According to WC, substitutional Cd on the Cu site in PtCu₃ (space group Pm3̄m) (sublattice concentration 1/24) has a DOS within ~0.4 eV of EF of 0.443 states/eV per atom.
At the GGA-PBEsol level, TaMo₃Ge₄Si₄ (space group Pm) shows a DOS within ~0.4 eV of EF of 0.215 states/eV per atom.
According to HSE, a neutral Sc-on-Rh antisite (next to 7 Ga, 6 Rh and 1 Sc) in ScRh6Ga5 (space group C2/m) (36-atom cell) has a DOS within ~0.4 eV of EF of 0.262 states/eV per atom.
According to r²SCAN, substitutional Al on the Ge site (next to 2 Ge and 2 Sn) in Sn₅Ge₅Si₂ (space group Pm) (sublattice concentration 1/10) has a DOS within ~0.4 eV of EF of 0.152 states/eV per atom.
According to SOGGA11, the neutral Mo vacancy in Mo₂CrPtN (space group P4/mmm) (30-site supercell) has a DOS within ~0.4 eV of EF of 0.968 states/eV per atom, a spin polarisation near the Fermi level of -0.39 %, a total magnetic moment per cell of 6.048 μ_B and a highest spin magnetic moment among all atomic sites of 1.326 μ_B.
At the HSE06+D3(BJ) level, substitutional Br on the Se site (next to 2 In, 1 Sb and 1 Se) in InSbSe₄ (space group P2/m) (sublattice concentration 1/16) (remark: doubtful: it relaxed to a cell whose proportions differ from the given one's by over 8%) shows a DOS within ~0.4 eV of EF of 0.165 states/eV per atom.
According to GGA-PBEsol, substitutional Cd on the Ca site in CaScS₂ (space group R3̄m) (sublattice concentration 1/7) has a DOS within ~0.4 eV of EF of 0.424 states/eV per atom.
According to LDA, the neutral Sn vacancy in In₃Sn (space group P4/mmm) (32-site supercell) (remark: doubtful) has a DOS within ~0.4 eV of EF of 0.464 states/eV per atom.
At the revTPSS level, La substituting for Nb in Nb3S4 (space group P63/m) (16.7% La) shows a DOS within ~0.4 eV of EF of 0.433 states/eV per atom.
At the HISS level, Li substituting for Ag (next to 8 Ag, 2 In and 2 Sb) in Ag6InSb (space group P4/mmm) (1 in 24) shows a DOS within ~0.4 eV of EF of 0.220 states/eV per atom.
At the HSE level, a neutral interstitial C atom in Ta₃W₁₃ (space group Amm2) (32-site supercell) shows a DOS within ~0.4 eV of EF of 0.298 states/eV per atom.
At the r²SCAN level, Hf substituting for Zr (13-fold site) in Zr6CoSn2 (space group P-62m) (1 in 18) shows a DOS within ~0.4 eV of EF of 0.955 states/eV per atom.
At the N12 level, PdPtNi₂SiGe (space group P2₁/m) shows a DOS within ~0.4 eV of EF of 0.236 states/eV per atom.
According to rVV10, NbVS4 (space group C2/m) has a DOS within ~0.4 eV of EF of 0.482 states/eV per atom, a spin polarisation near the Fermi level of -28.59 %, a highest spin magnetic moment among all atomic sites of 0.975 μ_B and a formation energy referenced to the P63/mmc phases of NbS₂ and VS₂ of 11.22 meV/atom.
According to LDA, Ta₅V₂C₇ (space group R3̄m) has a DOS within ~0.4 eV of EF of 0.384 states/eV per atom.
According to GGA-PBEsol, Nb₆CS₇ (space group P1) (middle pair) has a DOS within ~0.4 eV of EF of 0.428 states/eV per atom.
At the r²SCAN level, a neutral Ni-on-Rh antisite (site 1 of 3) in Ta2Rh3Ni3 (space group Pmmm) (32-atom cell) shows a DOS within ~0.4 eV of EF of 0.470 states/eV per atom.
At the r2SCAN+rVV10 level, a neutral Ni-on-Fe antisite (next to 2 Co and 10 Ni) in Fe₃Co₂PtNi₆ (space group Pmm2) (48-site supercell) shows a DOS within ~0.4 eV of EF of 0.619 states/eV per atom, a spin polarisation near the Fermi level of -54.25 %, a total magnetic moment per cell of 66.73 μ_B and a highest spin magnetic moment among all atomic sites of 3.180 μ_B.
At the GGA-PBEsol level, Co₃Cu₄ (space group R3̄m) shows a DOS within ~0.4 eV of EF of 0.909 states/eV per atom, a spin polarisation near the Fermi level of -59.40 %, a GH of 79.67 GPa, a Young's modulus E in the Hill approximation of 210.1 GPa, a single-crystal elastic constant C11 of 343.0 GPa and a single-crystal elastic constant C12 of 151.6 GPa.
At the GGA-PBEsol level, substitutional As on the N site (next to 4 Al) in Ga₂Al₃N₄P (space group I4̄m2) (with 25% arsenic) shows a DOS within ~0.4 eV of EF of 0.097 states/eV per atom.
According to OFR2, Sr₃Ir₄Ga₄ (space group I4̄2m) has a DOS within ~0.4 eV of EF of 0.554 states/eV per atom.
According to GGA-PBEsol, YbCu₄Al₈ (space group Immm) (remark: doubtful: it relaxed to a cell whose proportions differ from the given one's by over 8%) has a DOS within ~0.4 eV of EF of 0.491 states/eV per atom.
At the r²SCAN level, a neutral interstitial O atom in Pd₅Cu₄ (space group I4/mmm) (27-site supercell) shows a DOS within ~0.4 eV of EF of 0.872 states/eV per atom.
At the r²SCAN level, substitutional N on the C site (next to 6 Nb) in TaNb₂MoC₂ (space group P3m1) (sublattice concentration 1/8) shows a DOS within ~0.4 eV of EF of 0.376 states/eV per atom.